{"compound": "orthorhombic RuRh5Al6", "space_group": "Immm", "system": "(001) facet, 6.3 Å film", "method": "optB88-vdW", "work function [eV]": 4.7}
{"compound": "tetragonal CoPdSi", "space_group": "P4/nmm", "system": "(100) facet, 7.0 Å film", "method": "DFT (r2SCAN)", "work function [eV]": 4.8}
{"compound": "hexagonal TaNbInC", "space_group": "P-6m2", "system": "(11-20) facet, 4.7 Å film", "method": "DFT (r2SCAN)", "work function [eV]": 3.8}
{"compound": "rhombohedral Mg4Au3Cu", "space_group": "R-3m", "system": "(11-20) facet, 11.4 Å film", "method": "hybrid DFT (HSE06)", "work function [eV]": 4.0}
{"compound": "Ba6Pd2Zn", "system": "(11-20) film, about 8 Å thick (on the ordered crystal's own axes), with La for the outermost Ba", "method": "DFT (r2SCAN)", "work function [eV]": 2.3}
{"compound": "tetragonal SrMg3La2", "space_group": "P4/mmm", "system": "(110) facet, 5.6 Å film", "method": "DFT-PBEsol", "work function [eV]": 3.2}
{"compound": "tetragonal CoTe", "space_group": "P4/nmm", "system": "sheet, 4 layers", "method": "r²SCAN+rVV10", "work function [eV]": 4.2}
{"compound": "tetragonal RuPd2NiGe2", "space_group": "P42/nmc", "system": "(001) facet, 12.7 Å film", "method": "DFT-PBEsol", "work function [eV]": 4.8}
{"compound": "monoclinic Sr6GeN2", "space_group": "C2/m", "system": "(010) facet, 10.5 Å film", "method": "r²SCAN+D3(BJ)", "work function [eV]": 2.5}
{"compound": "tetragonal MoCr4", "space_group": "I4/m", "system": "(101) facet, 10.6 Å film", "method": "hybrid DFT (HSE06)", "work function [eV]": 4.0}
{"compound": "Ca4AuZn", "space_group": "P4/mmm", "system": "(101) surface, 10.5 Å film", "method": "DFT (r2SCAN)", "work function [eV]": 2.7}
{"compound": "tetragonal HfNb4N5", "space_group": "I4/m", "system": "(100) facet, 10.5 Å film", "method": "r²SCAN+SOC", "work function [eV]": 3.2}
{"compound": "Y2AgSe", "space_group": "Cmcm", "system": "(001) surface, 8.3 Å film", "method": "HISS", "work function [eV]": 3.2}
{"compound": "tetragonal PtIn5", "space_group": "I4/mcm", "system": "(100) facet, 7.0 Å film", "method": "rev-vdW-DF2", "work function [eV]": 4.2}
{"compound": "hexagonal Cu3Si", "space_group": "P63/mmc", "system": "(0001) facet, 10.2 Å film", "method": "HSEsol", "work function [eV]": 5.0}
{"compound": "monoclinic RuO2", "space_group": "C2/m", "system": "(100) facet, 20.7 Å film", "method": "rev-vdW-DF2", "work function [eV]": 5.9, "experiment": "RuO2 (P42/mnm): work function 5.1 eV"}
{"compound": "MgNi2Ga", "system": "(110) film, about 8 Å thick, with Al for the outermost Ga", "method": "DFT (LDA)", "work function [eV]": 4.2}
{"compound": "La3RuIn", "system": "(10-10) film, about 13 Å thick (on the ordered crystal's own axes), with Sc for the outermost La", "method": "DFT (r2SCAN)", "work function [eV]": 3.3}
{"compound": "Mg3Sc3Pd2Au", "system": "(10-10) film, about 12 Å thick (on the ordered crystal's own axes), with Ca for the outermost Mg", "method": "GAM", "work function [eV]": 3.1}
{"compound": "VAu", "space_group": "P21/m", "system": "(010) surface, 4.1 Å film", "method": "DFT (r2SCAN)", "work function [eV]": 4.4}
{"compound": "tetragonal SrAg2Al2", "space_group": "I4/mmm", "system": "(100) facet, 4.3 Å film", "method": "hybrid DFT (HSE06)", "work function [eV]": 3.3}
{"compound": "η-Ti3N2", "system": "(11-20) facet, 6.0 Å film", "method": "DFT (LDA)", "work function [eV]": 3.2}
{"compound": "tetragonal Y2PtIn", "space_group": "P4/mmm", "system": "(110) facet, 10.0 Å film", "method": "hybrid DFT (HSE06)", "work function [eV]": 3.4}
{"compound": "GeS", "system": "point defect N(S) in a sheet, 6.25% N", "method": "DFT (LDA)", "remark": "doubtful: a missing or small moment may come from starting with too little spin, or none", "work function [eV]": 5.9}
{"compound": "MnCuGa", "system": "(11-20) film, about 8 Å thick, with Ag for the outermost Cu", "method": "DFT-PBEsol", "work function [eV]": 4.7}
{"compound": "rhombohedral Ti2In2N", "space_group": "R-3m", "system": "(11-20) facet, 6.2 Å film", "method": "hybrid DFT (HSE06)", "work function [eV]": 3.6}
{"compound": "orthorhombic BaAu", "space_group": "Pnma", "system": "(100) facet, 8.3 Å film", "method": "DFT (r2SCAN)", "work function [eV]": 2.0}
{"compound": "trigonal RuIr2Co2", "space_group": "P-3m1", "system": "(10-10) facet, 4.6 Å film", "method": "DFT-PBEsol", "work function [eV]": 4.8}
{"compound": "orthorhombic TiRhSi", "space_group": "Pnma", "system": "(100) facet, 12.4 Å film", "method": "rev-vdW-DF2", "work function [eV]": 3.6}
{"compound": "hexagonal LaC8", "space_group": "P6/mmm", "system": "(10-11) facet, 6.3 Å film", "method": "HISS+SOC", "work function [eV]": 1.7}
{"compound": "tetragonal ordered Ta0.8Nb0.2Mo", "space_group": "P4/mmm", "system": "(110) facet, 9.0 Å film", "method": "vdW-DF2", "work function [eV]": 4.3}
{"compound": "orthorhombic CaVO3", "system": "(100) facet, 5.3 Å film", "method": "hybrid DFT (HSE06)", "remark": "doubtful", "work function [eV]": 2.7}